First-principles data

- reaction TiCpCl3* → TiCl3* + (Cp)* on Si-terminated C54-TiSi2(111) precovered with 13.9 H per nm², simulation cell of 1.36 nm² in the surface plane: harmonic transition-state theory on optB88-vdW//rev-vdW-DF2 (remark: the same calculation in rev-vdW-DF2 missed its lab check on clean surfaces' barriers; the surface itself rearranges; may include a further rebuilding of the surface; the path may rise further; a lower path may have been missed; only an estimate, as no saddle converged; may be too fast, as any rise to the separated fragments isn't counted) base-10 logarithm of the forward reaction rate constant in s⁻¹ at 200 °C -9.2, base-10 logarithm of the forward reaction rate constant in s⁻¹ at 300 °C -5.6, base-10 logarithm of the forward reaction rate constant in s⁻¹ at 400 °C -3.0, log10(s<sub>r</sub>) at 300 °C, with s<sub>r</sub> the reactive sticking coefficient without blocking by the layer -16.8
- the reaction Al(CH3)2Cl* → Al(CH3)Cl* + CH3* on Al-terminated RuAl(100) precovered with 1.9 dmbd per nm², 1.61 nm² cell, dmbd: 2,3-dimethylbutadiene: harmonic transition-state theory on optB88-vdW//rev-vdW-DF2 (remark: the same calculation in rev-vdW-DF2 missed its lab check on clean surfaces' barriers; may be too fast, as any rise to the separated fragments isn't counted) base-10 logarithm of the forward reaction rate constant in s⁻¹ at 200 °C 4.9, base-10 logarithm of the forward reaction rate constant in s⁻¹ at 300 °C 6.4, base-10 logarithm of the forward reaction rate constant in s⁻¹ at 400 °C 7.4, log10(s<sub>r</sub>) at 300 °C, with s<sub>r</sub> the reactive sticking coefficient without blocking by the layer -0.1
- the reaction cyclo[C(CH3)CH2CH2CH2CH2]* → cyclo[C(CH3)CH2CH2CH2CH]* + H* on Si-terminated HfSi(210) (axes b < c < a): harmonic transition-state theory on rev-vdW-DF2 (remark: this method missed its lab check on barriers) base-10 logarithm of the forward reaction rate constant in s⁻¹ at 200 °C 10.0, base-10 logarithm of the forward reaction rate constant in s⁻¹ at 300 °C 10.6, base-10 logarithm of the forward reaction rate constant in s⁻¹ at 400 °C 11.1, log10 of the backward rate constant in site⁻¹ s⁻¹ at 300 °C and unit coverages 8.4
- NiSi(010) surface step SiF<sub>3</sub>CH<sub>3</sub>(ad) → SiF<sub>2</sub>CH<sub>3</sub>(ad) + F(ad) (Ni/Si-terminated, cell edges b < a < c): harmonic transition-state theory on rev-vdW-DF2 (remark: this method missed its lab check on barriers) base-10 logarithm of the forward reaction rate constant in s⁻¹ at 200 °C 3.6, base-10 logarithm of the forward reaction rate constant in s⁻¹ at 300 °C 5.0, base-10 logarithm of the forward reaction rate constant in s⁻¹ at 400 °C 6.0, log10 of the backward rate constant in site⁻¹ s⁻¹ at 300 °C and unit coverages 0.6, log10 of the reactive sticking coefficient at 300 °C -8.3
- loss of one F atom from adsorbed RuOF<sub>4</sub> to the Ru(0001) surface, leaving RuOF<sub>3</sub>* and F*, at a silicon precoverage of 11.8 atoms per nm², simulation cell of 1.02 nm² in the surface plane: harmonic transition-state theory on RPBE//rev-vdW-DF2 (remark: the surface itself rearranges; an adsorbed state may be short-lived; it may split as it lands; the layer has a lower arrangement that the search missed; may be too fast, as any rise to the separated fragments isn't counted; further bonds break past the saddle) base-10 logarithm of the forward reaction rate constant in s⁻¹ at 200 °C 13.0, base-10 logarithm of the forward reaction rate constant in s⁻¹ at 300 °C 13.1, base-10 logarithm of the forward reaction rate constant in s⁻¹ at 400 °C 13.1
- MoO<sub>2</sub>Br<sub>2</sub>* → MoO<sub>2</sub>Br* + Br* on Mo(321) precovered with 7.2 CO/nm², simulation cell of 1.11 nm² in the surface plane: harmonic transition-state theory on optB88-vdW//rev-vdW-DF2 (remark: the same calculation in rev-vdW-DF2 missed its lab check on clean surfaces' barriers; the layer rearranges into a higher form than its reference, and a lower one may exist; it may split as it lands; the saddle has no imaginary mode on a rigid slab; may be too fast, as any rise to the separated fragments isn't counted) base-10 logarithm of the forward reaction rate constant in s⁻¹ at 200 °C 6.6, base-10 logarithm of the forward reaction rate constant in s⁻¹ at 300 °C 7.6, base-10 logarithm of the forward reaction rate constant in s⁻¹ at 400 °C 8.4
- IrCl(CO)<sub>3</sub>(ad) → Ir(CO)<sub>3</sub>(ad) + Cl(ad) on Al/Ir-terminated IrAl(110) precovered with C<sub>2</sub>H<sub>5</sub> at 3.9 × 10¹⁴ cm⁻², simulation cell of 1.02 nm² in the surface plane: harmonic transition-state theory on optB88-vdW//rev-vdW-DF2 (remark: the same calculation in rev-vdW-DF2 missed its lab check on clean surfaces' barriers; the saddle has no imaginary mode on a rigid slab; may be too fast, as any rise to the separated fragments isn't counted) base-10 logarithm of the forward reaction rate constant in s⁻¹ at 200 °C 9.5, base-10 logarithm of the forward reaction rate constant in s⁻¹ at 300 °C 10.0, base-10 logarithm of the forward reaction rate constant in s⁻¹ at 400 °C 10.4
- the reaction Hf(NH3)Br3* → Hf(HBr)(NH2)Br2* on Hf/N-terminated HfN(100): harmonic transition-state theory on r²SCAN+rVV10//rev-vdW-DF2 (remark: the same calculation in rev-vdW-DF2 missed its lab check on barriers) base-10 logarithm of the forward reaction rate constant in s⁻¹ at 200 °C -3.9, base-10 logarithm of the forward reaction rate constant in s⁻¹ at 300 °C -1.0, base-10 logarithm of the forward reaction rate constant in s⁻¹ at 400 °C 1.1
- cleavage of adsorbed Ni(CH<sub>2</sub>CHCH<sub>2</sub>)<sub>2</sub> to adsorbed Ni(CH<sub>2</sub>CHCH<sub>2</sub>)(CH<sub>2</sub>CCH<sub>2</sub>) plus adsorbed H on Ni-terminated δ-Ni<sub>2</sub>Si(100) (b < a < c) precovered to 22.9 Ni per nm², simulation cell of 1.05 nm² in the surface plane: harmonic transition-state theory on RPBE//rev-vdW-DF2 (remark: close to its periodic image, so may depend on the cell's size; an adsorbed state may be short-lived; the program warned about an electronic state; only an estimate, as no saddle converged; may be too fast, as any rise to the separated fragments isn't counted) base-10 logarithm of the forward reaction rate constant in s⁻¹ at 200 °C 3.0, base-10 logarithm of the forward reaction rate constant in s⁻¹ at 300 °C 4.7, base-10 logarithm of the forward reaction rate constant in s⁻¹ at 400 °C 5.9
- formation of RhH(PF<sub>3</sub>)<sub>3</sub>* and PF<sub>3</sub>* from RhH(PF<sub>3</sub>)<sub>4</sub>* on the (111) facet of Rh already carrying 1.9 PF<sub>3</sub>* per nm², simulation cell of 1.57 nm² in the surface plane: harmonic transition-state theory on optB88-vdW//rev-vdW-DF2 (remark: the same calculation in rev-vdW-DF2 missed its lab check on clean surfaces' barriers; may be too fast, as any rise to the separated fragments isn't counted) base-10 logarithm of the forward reaction rate constant in s⁻¹ at 200 °C 12.2, base-10 logarithm of the forward reaction rate constant in s⁻¹ at 300 °C 12.3, base-10 logarithm of the forward reaction rate constant in s⁻¹ at 400 °C 12.3, log10(s<sub>r</sub>) at 300 °C, with s<sub>r</sub> the reactive sticking coefficient without blocking by the layer 0.0
- N<sub>2</sub>H<sub>4</sub>* → NH<sub>2</sub>NH* + H* on Ir(111) precovered with 2.9 CH<sub>2</sub>CHCH<sub>2</sub>/nm², simulation cell of 1.03 nm² in the surface plane: harmonic transition-state theory on rev-vdW-DF2 (remark: this method missed its lab check on clean surfaces' barriers) base-10 logarithm of the forward reaction rate constant in s⁻¹ at 200 °C 6.9, base-10 logarithm of the forward reaction rate constant in s⁻¹ at 300 °C 7.8, base-10 logarithm of the forward reaction rate constant in s⁻¹ at 400 °C 8.4
- SiH<sub>3</sub>N(CH<sub>3</sub>)<sub>2</sub>* dissociation into SiH<sub>2</sub>N(CH<sub>3</sub>)<sub>2</sub>* and H* on Si-terminated TaSi<sub>2</sub>(10-12) with 6.5 preadsorbed I atoms per nm², simulation cell of 1.53 nm² in the surface plane: harmonic transition-state theory on optB88-vdW//rev-vdW-DF2 (remark: the same calculation in rev-vdW-DF2 missed its lab check on clean surfaces' barriers; the surface itself rearranges; an adsorbed state may be short-lived; it may split as it lands; the search may have missed a lower arrangement of the layer; may be too fast, as any rise to the separated fragments isn't counted) base-10 logarithm of the forward reaction rate constant in s⁻¹ at 200 °C -12.4, base-10 logarithm of the forward reaction rate constant in s⁻¹ at 300 °C -8.6, base-10 logarithm of the forward reaction rate constant in s⁻¹ at 400 °C -5.9
- the reaction MoCl5* → MoCl4* + Cl* on Si-terminated Mo3Si(110) precovered with 8.9 Si per nm², 1.35 nm² cell: harmonic transition-state theory on RPBE//rev-vdW-DF2 (remark: it may split as it lands; further bonds break past the saddle) base-10 logarithm of the forward reaction rate constant in s⁻¹ at 200 °C 6.3, base-10 logarithm of the forward reaction rate constant in s⁻¹ at 300 °C 7.3, base-10 logarithm of the forward reaction rate constant in s⁻¹ at 400 °C 8.1
- the reaction AlCl3* → AlCl2* + Cl* on Al/Ni-terminated NiAl(110) precovered with 3.2 CH2CHCH2 per nm², 0.94 nm² cell: harmonic transition-state theory on rev-vdW-DF2 (remark: this method missed its lab check on clean surfaces' barriers; the surface itself rearranges; may be too fast, as any rise to the separated fragments isn't counted) base-10 logarithm of the forward reaction rate constant in s⁻¹ at 200 °C 6.8, base-10 logarithm of the forward reaction rate constant in s⁻¹ at 300 °C 7.8, base-10 logarithm of the forward reaction rate constant in s⁻¹ at 400 °C 8.5
- reaction SiH3N(CH3)2* → SiH2N(CH3)2* + H* on Si-terminated PtSi(011) (axes b < a < c) precovered with 3.8 CH2CHCH2 per nm², simulation cell of 1.58 nm² in the surface plane: harmonic transition-state theory on r²SCAN+rVV10//rev-vdW-DF2 (remark: the same calculation in rev-vdW-DF2 missed its lab check on clean surfaces' barriers; may be too fast, as any rise to the separated fragments isn't counted) base-10 logarithm of the forward reaction rate constant in s⁻¹ at 200 °C 6.6, base-10 logarithm of the forward reaction rate constant in s⁻¹ at 300 °C 7.1, base-10 logarithm of the forward reaction rate constant in s⁻¹ at 400 °C 7.5
- reaction MoF<sub>2</sub>* + H* → MoF* + HF* on Mo/Si-terminated tetragonal MoSi<sub>2</sub>(110): harmonic transition-state theory on RPBE//rev-vdW-DF2 (remark: the saddle is only one stage's, and another may be higher; DFT didn't follow the whole path) common logarithm of the rate constant of the forward reaction in s⁻¹ per site, at 200 °C and unit coverages 2.4, common logarithm of the rate constant of the forward reaction in s⁻¹ per site, at 300 °C and unit coverages 4.4, common logarithm of the rate constant of the forward reaction in s⁻¹ per site, at 400 °C and unit coverages 5.8, log10 of the backward rate constant in site⁻¹ s⁻¹ at 300 °C and unit coverages 12.1